Computed values

Calculations on Mo6PbS8 (space group R-3) (biaxial ε∥ = +3%, (0001) plane) with MS2 (remark: doubtful) yield a density of states within about 0.4 eV of the Fermi level of 0.505 states/eV per atom.

With GW (G₀W₀@PBE), we obtain for SnSSe (space group P6_3mc) ((0001) in-plane biaxial strain of +1.6%, no out-of-plane cell relaxation) a calculated smallest direct gap of 1.510 eV.

Calculations on NbMoCN (space group P3m1) with DFT-r2SCAN yield a lattice constant a of 2.955 Å, a lattice constant c of 5.537 Å, a density of 8.521 g/cm³, a mean distance to the nearest neighbour of 2.174 Å, a shortest distance from C to its first shell of neighbours of 2.150 Å and a longest distance from C to its first shell of neighbours of 2.219 Å.

Calculations on a sheet of HfSTe (+0.5% biaxial strain in its plane) with DFT-PBEsol yield an energy relative to the unstrained cell of 0.269 meV/atom and a mean in-plane stress, positive in tension of 0.377 N/m.

Calculations on kagome LuMn6Sn6 (space group P6/mmm) (spins alternating (0001) planes) with DFT-PBE yield a calculated band gap of 0.00 eV.

Calculations on ScInN2 (space group R-3m) with DFT-r2SCAN yield a volume of 12.0 Å³/atom.

With DFT-r2SCAN, we obtain for CsCl-type ruthenium monosilicide (space group Pm-3m) (biaxial ε∥ = +1.5%, (110) plane) a volume of 12.6 Å³/atom.

With DFT (LDA), we obtain for Mo2TiS6 (space group C2/m) a density of states within about 0.2 eV of the Fermi level of 0.354 states/eV per atom.